{"formula": "InTa2Se4", "sg": "P-6m2, no. 187", "xc": "DFT (r2SCAN)", "plasma frequency along the a axis [eV]": 2.60, "plasma frequency ωp along b [eV]": 2.60, "c-axis plasma energy ħω_p [eV]": 0.32}
{"formula": "Be2SnSiP4", "sg": "I-4, no. 82", "xc": "DFT (r2SCAN)", "e-ph coupling parameter for 0.1 doped holes per atom using the r²SCAN functional": 0.45, "logarithmic average phonon frequency ω_log at 0.1 holes per atom in r2SCAN [meV]": 30.4, "Tc (anisotropic, r2SCAN, 0.1 holes/atom) [K]": 2.2, "superconducting Tc at 0.1 holes/atom (r2SCAN) [K]": 2.3}
{"formula": "Bi3OTe3", "sg": "P63/m, no. 176", "case": "(12-31)-oriented surface", "xc": "r²SCAN+rVV10", "surface formation energy [J/m2]": 0.4}
{"formula": "Zn2SiS4", "sg": "I-4, no. 82", "case": "temperature: 300", "xc": "Boltzmann equation in the hybrid HSE06", "Tr(κph)/3 at room temperature at the HSE06 level [W/m-K]": 10.7, "lattice thermal conductivity along the least conductive direction at room temperature (BTE, HSE06) [W/m-K]": 10.43, "highest-to-lowest directional ratio of lattice thermal conductivity κl at room temperature obtained by solving the BTE with HSE06": 1.04, "avg. phonon linewidth/frequency (300 K, BTE, HSE06) [%]": 1.14, "wave-like tunneling fraction of κL at room temperature from the Boltzmann transport equation with HSE06 [%]": 0.75}
{"formula": "Al2CS", "sg": "P-3m1, no. 164", "case": "temperature: 900, bands: hse06, carriers: holes, doping: 19", "xc": "AMSET without the carriers' screening of phonons (r²SCAN's bands fitted to HSE06's, with spin-orbit coupling)", "p-type carrier mobility at 900 K computed with AMSET [cm²/Vs]": 3, "μh (AMSET, 900 K, second-best axis) [cm²/Vs]": 4, "relative contribution of polar optical phonons to hole scattering in the pure crystal at 900 K [%]": 82, "polar optical phonon scattering rate of holes in the pure crystal at 900 K [per ps]": 287.5, "hole drift mobility μ computed using AMSET at a carrier density of 10¹⁹ cm⁻³ and 900 K [cm²/Vs]": 2, "p-type conductivity at p = 10¹⁹ cm⁻³ and 900 K (AMSET) [S/cm]": 3}
{"formula": "ZnIn2GeAs4", "sg": "I-42m, no. 121", "xc": "r²SCAN+rVV10", "lattice thermal conductivity κa at room temperature from r2SCAN BTE calculations [W/m-K]": 13.49, "component of the lattice thermal conductivity tensor along b at room temperature (DFT-r2SCAN, BTE) [W/m-K]": 13.49, "r2SCAN BTE lattice thermal conductivity along c at room temperature [W/m-K]": 13.09, "MFP below which phonons contribute 50% of κ_lat at room temperature (r²SCAN, BTE) [nm]": 212.4, "directionally averaged lattice thermal conductivity κl at room temperature for a monoisotopic composition (Peierls–Boltzmann equation, r2SCAN) [W/m-K]": 13.47, "four-phonon contribution to the total scattering rate of heat-carrying phonons at room temperature (BTE, r2SCAN) [%]": 11.0}
{"formula": "CsNO3", "sg": "Pmmn, no. 59", "xc": "DFT (r2SCAN)", "net magnetization [Bohr magnetons per atom]": 0.0}
{"formula": "Li2Ni3F8", "sg": "P4332, no. 212", "xc": "DFT (r2SCAN)", "crystal density [g cm⁻³]": 3.91, "formation energy with respect to competing phases [meV per atom]": 39, "cohesive energy [eV per atom]": 4.36}
{"formula": "Ca2Co2GeN", "sg": "Immm, no. 71", "xc": "DFT (r2SCAN)", "maximum on-site magnetic moment [Bohr magnetons]": 1.00, "saturation magnetisation μ_0M_s [T]": 0.00, "spin polarization ratio at the Fermi energy (absolute value) [%]": 0.00, "magnetic energy difference ΔE = E_other − EFM (lowest-energy other order) [meV per magnetic atom]": -32}
{"formula": "Zr10In3Bi3", "sg": "P-62m, no. 189", "case": "(10-10)-oriented surface", "xc": "DFT (r2SCAN)", "surface formation energy [J/m2]": 1.4}
{"formula": "Tm2Sn2O7", "sg": "Fd-3m", "xc": "Boltzmann equation in the hybrid HSE06", "wave-like tunneling fraction of κL at room temperature from the Boltzmann transport equation with HSE06 [%]": 25.53, "highest-to-lowest directional ratio of lattice thermal conductivity κl at room temperature obtained by solving the BTE with HSE06": 1.00, "lattice thermal conductivity along the least conductive direction at room temperature (BTE, HSE06) [W/m-K]": 2.32, "mean phonon Γ/ω (HSE06, 300 K) [%]": 5.2, "Tr(κph)/3 at room temperature at the HSE06 level [W/m-K]": 2.32}
{"formula": "Pd6CuTe", "sg": "Fm-3m, no. 225", "xc": "r²SCAN, for the best-conducting or the mean polarisation", "remark": "above a zero of ε1 at 6.05 eV that is too damped to count", "lowest plasmon energy for the electric field along the most conductive direction or averaged over directions [eV]": 21.61}
{"formula": "Mg30FeVO32", "sg": "P4/mmm, no. 123", "xc": "r²SCAN+U", "remark": "the magnetic order is undecided", "net magnetization [Bohr magnetons per atom]": 0.1}
{"formula": "ordered Zr0.8Ti0.2N", "sg": "I4/m, no. 87", "xc": "isotropic Eliashberg theory in r²SCAN", "isotropic Eliashberg Tc (r2SCAN) [K]": 15.3}
{"formula": "Li3ZnNb4O12", "sg": "P1, no. 1", "xc": "DFT (r2SCAN)", "crystal density [g cm⁻³]": 5.02, "formation energy with respect to competing phases [meV per atom]": 42, "cohesive energy [eV per atom]": 5.95, "N(EF) [per eV per atom]": 0.27}
{"formula": "Sm5Zn", "sg": "C2/m", "xc": "phonons alone in r²SCAN, at 300 K", "electron mean free path λ at room temperature (r2SCAN, with any SOC correction) [nm]": 1.6, "resistivity due to phonon scattering at room temperature, calculated with the r2SCAN functional and any correction for spin-orbit interaction [micro-ohm cm]": 125.54}